{"compound": "Ba2CaAg2S4", "space_group": "C2/m", "system": "(0 1 0) surface, 4.0-Å-thick slab", "method": "HSE", "calculated smallest direct gap [eV]": 2.690}
{"compound": "AgAlO2", "space_group": "I-42d", "system": "(110) surface, 10.5 Å film", "method": "HSE", "calculated smallest direct gap [eV]": 2.597}
{"compound": "InAt3", "space_group": "C2/m", "system": "sheet, 2 layers", "method": "HSE06+D3", "calculated smallest direct gap [eV]": 2.125, "hole mass (harmonic mean over directions) [m_e]": 0.488}
{"compound": "BeZn2Se2Te", "space_group": "P3m1", "system": "(11-20) surface, 4.0-Å-thick slab", "method": "HSE12s", "calculated smallest direct gap [eV]": 3.676}